crystal & system & functional & remark & vertical charge transition level above the VBM of amorphous Al$_{2}$O$_{3}$ (charge -1 → -2) [eV] & relaxation energy after the vertical transition from charge -1 to -2 [eV] & vertical charge transition level above the VBM of amorphous Al$_{2}$O$_{3}$ (charge -2 → -1) [eV] & relaxation energy after the vertical transition from charge -2 to -1 [eV] & mass-weighted displacement ΔQ between charge states -1 and -2 [amu^½ Å] \\
\hline
vacant O site near the boundary between non-crystalline Al$_{2}$O$_{3}$ and non-crystalline SiO$_{2}$ & site in the amorphous Al$_{2}$O$_{3}$ film, 5.2 Å off interface 1, CN = 4 (Al) & HSE & one site in one model; a metastable level; the glass itself may hold the carrier; not converged with the cell's size; this method missed its lab check; includes rebonding & 6.38 & 1.61 & 3.52 & 1.25 & 7.8 \\